compound	space group	method	calculated band gap [eV]
AuK₅P₂	P6₃/mmc, #194	r2SCAN+rVV10	0.85